Simulation summary

| formula | system | functional | remark | nearest O neighbor distance of the La solute [Å] | La solute charge from Bader analysis [e] | lanthanum solute atomic volume from Voronoi analysis [Å^3] |
|---|---|---|---|---|---|---|
| lanthanum replacing Hf at the (100) twin boundary in monoclinic HfO<sub>2</sub> | most stable site, charge -1, one solute atom per 1.10 nm² | r2SCAN | no finite-size charge correction | 2.24 | 2.14 | 12.5 |